dissolved hydrogen in copper containing 100 parts per million molybdenum at 240 °C by PBE with harmonic solubility and trapping -> log10 of the apparent Sieverts' law constant in mol/(m³ Pa^0.5) -4.86
H in the Rh matrix with 10000 ppm In solute at +1.2 GPa and a temperature of 141 °C by PBE with harmonic solubility and trapping (remark: positive pressure is hydrostatic tension) -> log10 of the apparent Sieverts' law constant in mol/(m³ Pa^0.5) -2.75